Computed values

crystal; space group; system; theory; remark; result
O vacancy near the Al₂O₃/As-terminated GaAs(001) interface; -; 4.0 Å into the amorphous Al₂O₃ from interface 1, the upper (001) face of GaAs terminated in arsenic, at a site bonded to 3 aluminum atoms; r²SCAN; "one site in one model; one charge is only metastable; not converged with the cell's size; the same calculation in HSE06 missed its lab check"; defect transition level (+1/0) above EV of GaAs -0.45 eV
Si vacancy near the 4H-SiC/nitrided SiO₂ interface, polar faces; -; 3.2 Å into the 4H-SiC from interface 1, the Si face, (0001), of 4H-SiC against nitrided SiO2, at a site bonded to 4 C; HSE; one site in one model; "total spin moment in charge state -4 0.00 μB; R_min(C-C) across the vacancy (charge -4) 3.38 Å"
amorphous In-Ga-O with In:Ga = 2:1; -; "Ga atom (neighbours O at 1.84, 1.86, 1.87 and 2.18 Å; H at 2.05 Å; nearest metal Ga at 2.89 Å; 1.92 Å from the defect) at an O vacancy holding one H (charge 0; as H on metal; the missing O was bonded to 2 In and 2 Ga; nearest metals Ga at 1.9 Å, Ga at 2.1 Å, In at 2.2 Å, In at 2.6 Å and Ga at 3.4 Å)"; LAK on r2SCAN geometries; "not checked against measurements; a learned potential made the glass; the structure isn't a minimum in HSE06; it may ionize in a larger cell; the isotropic part lacks core polarization; this form is never the stable one in HSE06"; "isotropic hyperfine coupling a_iso of gallium-69 276 MHz; ⁶⁹Ga principal hyperfine coupling (smallest in magnitude) 258 MHz; principal ⁶⁹Ga hyperfine coupling constant of intermediate magnitude 259 MHz; ⁶⁹Ga hyperfine principal value (largest in magnitude) 311 MHz"
initially bare hexagonal La2O3(0001), after adsorbing 7.5 HCl per nm²; -; 1.20 nm² cell; r2SCAN+rVV10; a rebuilt layer, which a real surface needn't reach; "mean Bader charge per added hydrogen atom bonded to 1 O 0.57 e; mean H-O bond distance for added H coordinated to 1 O 0.972 Å"
Mo(110)/amorphous Al₂O₃/Mo(110) with an excess of 6.2 O atoms nm⁻²; -; "O atom (bonded to 3 Al at 1.76 to 2.01 Å; 3.5 Å from the defect's centre; 3.5 Å into the amorphous Al2O3 from the electrode's outer plane) at La on Al's site (2.4 Å into the amorphous Al2O3 from the electrode's outer plane) in a stack"; PBEsol ΔSCF on r2SCAN geometries; "atoms' shifts narrowly missed their lab check; one small model of the interface; the stack has a lower, rebuilt form; the oxide's binding energies are probably too high"; O 1s BE (vs. EF, calibrated to one measured line) 531.90 eV
Ag atom inserted into amorphous Zr₂Al₂O₇; -; Fermi level at the middle of the band gap; r²SCAN; "not checked against measurements; a learned potential made the glass"; minimum-energy charge state q 1 e
amorphous In-Ga-O with In:Ga = 1:1; -; "O atom (bonded to 2 In and 1 Ga; 3.98 Å from the defect) at an O vacancy holding one H (charge -1; as H on metal; the missing O was bonded to 1 In and 2 Ga; nearest metals Ga at 1.6 Å, Ga at 1.6 Å, In at 2.3 Å, In at 3.4 Å and Ga at 3.6 Å)"; LAK on r2SCAN geometries; "such values missed their lab check; a learned potential made the glass; metals trap two of the electrons, and in HSE06 such forms are almost never as stable as charge +1"; C_Q(¹⁷O) 5.47 MHz
the aqueous conversion of [Ag(C2H3N3)2]⁺ (linear, singlet, ligand bound by 2 ring N, protonated at ring N ×2) to [Ag(C2H3N3)2(H2O)]⁺ (T-shaped, singlet, ligand bound by 2 ring N, protonated at ring N ×2); -; "balanced by liquid water; ligand, in any protonation state: 1,2,4-triazole"; ωB97M-V/SMD//B3LYP-D4 with 12 explicit outer waters and a learned potential's vibrations; "not checked against measurements; unsure by about 10 kJ/mol"; standard Gibbs free energy change at 25 °C 5.0 kJ mol⁻¹
slab of Al₀.₂₅Ga₀.₇₅N with Si₃N₄-covered polar faces; -; "N atom (bonded to 4 Si at 1.73 to 1.97 Å; 3.0 Å from the defect's centre; 4.1 Å into the amorphous Si3N4 from the interface at the N face (000-1) of Al0.25Ga0.75N) at interstitial H (charge -1; 5.4 Å into the amorphous Si3N4 from the interface at the N face (000-1) of Al0.25Ga0.75N) in a stack"; PBEsol ΔSCF on HSE06 geometries; "atoms' shifts narrowly missed their lab check; one small model of the interface; includes a wider rearrangement of the stack; includes this model's interface dipole"; "N 1s binding energy minus its average over interior sites of the Al₀.₂₅Ga₀.₇₅N without the defect 0.97 eV; initial-state contribution to the N 1s core-level shift relative to the mean line position inside defect-free Al₀.₂₅Ga₀.₇₅N 0.34 eV; final-state shift ΔE_fin(N 1s) relative to the defect-free Al₀.₂₅Ga₀.₇₅N interior mean 0.63 eV"
Hf₀.₅Zr₀.₅O₂ with the monoclinic P21/c structure, Ba acceptors on 6.25% of the cation sublattice, O-site vacancies (3.12%) providing charge compensation; -; Hf₁₅Zr₁₅Ba₂O₆₂ SQS supercell, one configuration, matched to the polar phase's (001) plane at 0% biaxial strain, own lowest-energy orientation; GGA-PBEsol; not checked against measurements; total energy difference with respect to the Pca2_1 ferroelectric film -24.0 meV per formula unit
aqueous Si(OSiH₃)(OH)₂-OSiH₃ + HF₂⁻ reaction (Si–O cleavage, SiO₂ cluster model); -; explicit solvation by 2 further H2O, 1 mol dm⁻³ etchant, by an associative mechanism; r2SCAN-D4/SMD//B3LYP-D4; "this method missed its lab check; the change with temperature is unreliable"; per-bond log10 TST rate (rate in s⁻¹) for 1 M etchant at T = 80 °C 4.7
F on N's site with added H near the interface of SiO2 on the polar faces of GaN; -; Ga-face GaN(0001)/SiO₂, interface no. 1, 3.2 Å on the GaN side; TASK; "one site in one model; one charge is only metastable; its depth differs with its charge; the same calculation in HSE06 missed its lab check"; defect transition level (+2/+1) above EV of GaN -0.40 eV
Ru; P6₃/mmc, #194; ordered alloy with Ge substituting for 1 of 16 Ru atoms, cell formula Ru₁₅Ge, SG P6̄m2, charge 0, tensile axis [0001], other σij = 0; RPBE; -; "tensile stress (true) at 1% extension 4.25 GPa; tensile stress (true) at 2.5% extension 10.1 GPa; tensile stress (true) at 5% extension 18.6 GPa; tensile stress (true) at 7.5% extension 25.3 GPa; tensile stress (true) at 10% extension 29.3 GPa; tensile stress (true) at 11.4% extension 29.6 GPa"
Si dangling bond with one Ge, one O and one Si neighbour near the interface of HfO₂/SiO₂ on (001)-oriented Si₀.₅Ge₀.₅ strained to Si; -; 0.7 Å into the Si0.5Ge0.5 from interface 1, the upper (001) face of Si0.5Ge0.5 against SiO2, total charge 0, reaction: Si• + NH3 → Si-NH2 + H; HSE; "one path at one site in one model; the released atom ends up bonded, not free; more than one step, with one saddle converged; not checked against measurements"; ETS − E(DB⁰) − E(NH₃, gas) 1.19 eV
rutile SnO2; P42/mnm; Fe on Sn's site, net spin 4 μB at charge 0 and 5 μB at charge -1; r²SCAN; -; "configuration-coordinate difference ΔQ between the q = 0 and q = -1 equilibrium geometries 1.57 amu^½ Å; maximum displacement of any atom between the q = 0 and q = -1 geometries 0.16 Å"
gaseous RhH(acac)(SH)(CO); -; acac: acetylacetonate; ωB97X-D3(BJ); -; dipole moment 4.75 D